[r2SCAN+rVV10] GaAl2Si4As3 [R3m]: theoretical density = 3.54 g/cc, formation energy with respect to competing phases = 40 meV atom⁻¹, atomisation energy per atom = 4.19 eV per atom
[r2SCAN] YTcB2 [Pnma]: theoretical density = 6.85 g/cc, formation energy with respect to competing phases = -31 meV atom⁻¹, atomisation energy per atom = 6.30 eV per atom, density of states at the Fermi level = 0.11 per eV per atom
[r2SCAN] ScHf3Os4 [Im-3m]: theoretical density = 16.49 g/cc, formation energy with respect to competing phases = -2 meV atom⁻¹, atomisation energy per atom = 7.67 eV per atom, density of states at the Fermi level = 0.24 per eV per atom
[r2SCAN] ZrSnO4 [Pmmm]: theoretical density = 6.06 g/cc, atomisation energy per atom = 6.15 eV per atom
[r2SCAN] LiRu4RhPd2 [P-3m1]: theoretical density = 10.98 g/cc, formation energy with respect to competing phases = 46 meV atom⁻¹, atomisation energy per atom = 5.14 eV per atom, density of states at the Fermi level = 0.88 per eV per atom
[r2SCAN] AgCuHgGeTe4 [I-4]: theoretical density = 6.52 g/cc, formation energy with respect to competing phases = 2 meV atom⁻¹, atomisation energy per atom = 2.66 eV per atom, density of states at the Fermi level = 0.03 per eV per atom
[r2SCAN] Sc3Pd [Cmcm]: theoretical density = 4.57 g/cc, atomisation energy per atom = 4.50 eV per atom, density of states at the Fermi level = 0.849 per eV per atom
[r2SCAN+U] Tl2TiO3 [C2/c]: theoretical density = 7.58 g/cc, formation energy with respect to competing phases = 36 meV atom⁻¹
[r2SCAN] W8CuAl5 [P4/mmm]: theoretical density = 12.97 g/cc, formation energy with respect to competing phases = 108 meV atom⁻¹, atomisation energy per atom = 6.13 eV per atom, density of states at the Fermi level = 0.65 per eV per atom
[r2SCAN] YZr2Co3Sb2Te [P3m1]: theoretical density = 7.85 g/cc, formation energy with respect to competing phases = 142 meV atom⁻¹, atomisation energy per atom = 4.85 eV per atom
[r2SCAN] Ba3GaAl5Si2O16 [P1]: theoretical density = 3.77 g/cc, atomisation energy per atom = 6.16 eV per atom
[r2SCAN] Sc4GeS3 [R-3m]: theoretical density = 3.88 g/cc, formation energy with respect to competing phases = 42 meV atom⁻¹, density of states at the Fermi level = 0.34 per eV per atom
[r2SCAN] Ru2TiGe [P63/mmc]: theoretical density = 8.83 g/cc, formation energy with respect to competing phases = 437 meV atom⁻¹, atomisation energy per atom = 5.62 eV per atom, density of states at the Fermi level = 1.07 per eV per atom
[r2SCAN+rVV10] InGaSe3 [Cc]: theoretical density = 5.19 g/cc, formation energy with respect to competing phases = 15 meV atom⁻¹, atomisation energy per atom = 3.44 eV per atom
[r2SCAN+rVV10] In4C6Te5 [P-3m1]: theoretical density = 5.43 g/cc, formation energy with respect to competing phases = 49 meV atom⁻¹, atomisation energy per atom = 4.83 eV per atom, density of states at the Fermi level = 0.21 per eV per atom
[r2SCAN+U] CuHgF5 [C2/c]: theoretical density = 6.16 g/cc, formation energy with respect to competing phases = 13 meV atom⁻¹